Computed values

Within r2SCAN, a neutral vacant O site (Va$_\text{O}$) (site 2 of 2) in Hf$_4$O (#148) (30-atom host supercell, O-rich regime) (remark: doubtful) is found to have a defect formation energy of 5.91 eV.

CuCr$_4$Te$_8$ (#216) was studied in r2SCAN, where its volume equals 26.3 Å³/atom.

the Cu$_2$Ni$_3$Co (0001) surface (#164) (6.1 Å slab) was studied in HSE06, where its density of states within about 0.2 eV of the Fermi level equals 0.208 states/eV per atom, its spin polarisation near the Fermi level equals -14.19 % and its largest spin moment on one atom equals 2.146 μB.

SrAs$_2$S$_4$ (#1) was studied in DD-r2SCANH, where its calculated widest gap near the Fermi level equals 2.556 eV and its calculated gap between filled and empty levels equals 2.556 eV.

the InFeTi$_2$ (110) surface (#123) (8.2 Å slab) was studied in LDA (remark: doubtful: it includes the strain energy of another functional's geometry), where its surface energy equals 1.80 J/m2.

Within mBEEF, Pt substituting for Ru in FeSi-type RuSi (P213) (1 in 16) (remark: doubtful: the moment doesn't fit the electron count, so bands are partly filled on this k-mesh) is found to have a calculated gap between filled and empty levels of 0.000 eV.

Within r2SCAN, the Ag$_3$Co$_5$ (100) surface (#44) (5.3 Å slab) is found to have a density of states within about 0.2 eV of the Fermi level of 0.543 states/eV per atom, a spin polarisation near the Fermi level of -22.41 % and a largest spin moment on one atom of 2.122 μB.

Within DD-PBE0, P substituting for O (site 2 of 3) in orthorhombic NaLi2AsO4 (Pmn21) (1-in-16 replacement) (remark: doubtful) is found to have a calculated widest gap near the Fermi level of 3.688 eV.

the AuPtCa$_4$ (101) surface (#123) (8.1 Å slab) was studied in r2SCAN+D3(BJ), where its surface energy equals 0.62 J/m2.

the ZrSnBr$_6$ (11$\bar{2}$0) surface (#148) (13.6 Å slab) was studied in r2SCAN (remark: doubtful: the cells may differ in a second way, such as a distortion that only some of them made, so their differences needn't come from the stated change), where its ionization energy equals 7.09 eV.

Within PBEsol, the Zn$_4$Cu$_4$Ca (101) surface (#87) (7.6 Å slab) is found to have a calculated band gap of 0.00 eV.

Within LDA, Bi substituting for Ge (Bi$_\text{Ge}$) in CdGeO$_3$ perovskite (substitution level 1/8) (remark: doubtful: the moment doesn't fit the electron count, so bands are partly filled on this k-mesh) is found to have a net spin moment of the cell of 0.773 μB and a largest spin moment on one atom of 0.140 μB.